DFT results

tetragonal FeGdSi (space group P4/nmm, no. 129), point defect V_Si (q = 0), 24-atom cell by DFT (PBEsol) (remark: doubtful) => average outward displacement of the defect's nearest neighbors -0.182 Å, greatest distance moved by any host atom 0.188 Å
InCrBF6 (space group P1) by optB88-vdW => maximum local spin moment 3.566 μB
trigonal SnPb2STe2(11-20) slab (space group P3m1, no. 156), 11.0 Å film by DFT (LDA) (remark: doubtful: it includes the strain energy of another functional's geometry) => surface energy σ 0.44 J/m²
monoclinic Sc2Te(100) slab (space group C2/m, no. 12), 7.5 Å film by DFT (r2SCAN) => DOS within ~0.2 eV of EF 1.103 states/eV per atom
tetragonal HfY2P3 (space group I4/mmm, no. 139), point defect V_Y (q = 0), 30-atom cell by DFT (r2SCAN) => average outward displacement of the defect's nearest neighbors -0.013 Å, greatest distance moved by any host atom 0.081 Å
orthorhombic ZnBeTe2(010) slab (space group Pmc2_1, no. 26), 21.4 Å film by mTASK => E_vac − E_CBM 2.31 eV
orthorhombic RbHS (space group Cmcm, no. 63), point defect H_i (q = 0), 24-atom cell by HSEsol => calculated largest Eg near the Fermi energy 2.040 eV, calculated energy gap between occupied and unoccupied states 1.592 eV, total spin magnetic moment of the cell 1 μB, maximum local spin moment 0.483 μB
monoclinic GaCrAg2O4 (space group C2/m, no. 12), point defect V_O (q = 0) (next to 1 Ag and 3 Ga), 32-atom cell by DFT (r2SCAN) => average outward displacement of the defect's nearest neighbors -0.129 Å, greatest distance moved by any host atom 0.529 Å
orthorhombic AgAu3 (space group Cmmm, no. 65) by DFT (PBEsol) => mean atomic volume 16.9 Å³/atom
tetragonal Cu2SrBaS2F2 (space group P4mm, no. 99), point defect V_Cu (q = 0), 32-atom cell by RS-DDH => calculated energy gap between occupied and unoccupied states 0.000 eV
monoclinic Co2La3Ge4 (space group C2/m, no. 12) by DFT (PBEsol) (remark: without LO-TO splitting) => top zone-centre optical mode 282 cm-1
triclinic CuS2C2O6F6 (space group P-1, no. 2), free-standing 2D crystal, 2 layers by r²SCAN+D4 => E_vac − E_CBM 5.91 eV
tetragonal Cu4Au5 (space group I4/mmm, no. 139) by DFT (r2SCAN) (remark: doubtful: it includes the strain energy of another functional's geometry) => E_form -0.03 eV atom⁻¹
Cu2CdGeSe3Te (space group Cm), Bi substituting for Te, 1 in 4 by hybrid DFT (HSE06) (remark: doubtful: it includes the strain energy of another functional's geometry) => substitutional energy 1.54 eV
monoclinic Al4GaInAs6 (space group Cm, no. 8) by DFT (PBEsol) => mean atomic volume 23.7 Å³/atom
orthorhombic Ga5Co6Ge (space group Cmmm, no. 65) by hybrid DFT (HSE06) => DOS within ~0.4 eV of EF 0.309 states/eV per atom, spin polarisation near the Fermi level -12.93 %, maximum local spin moment 0.995 μB